{"compound": "tetragonal Al4Er2OsSi2(001) slab", "space_group": "I4/mmm, no. 139", "method": "DFT-r2SCAN", "specific surface energy [J m⁻²]": 0.98}
{"compound": "tetragonal GaHgInS4", "space_group": "I-4, no. 82", "method": "r2SCAN+rVV10", "Debye-averaged speed of sound [km/s]": 2.06, "fastest elastic wave speed in any crystal direction [km/s]": 3.88, "minimum acoustic velocity v_min over all propagation directions [km/s]": 1.34, "polycrystalline acoustic impedance [MRayl]": 17.9, "minimum lattice thermal conductivity at room temperature (Cahill model) [W/mK]": 0.47}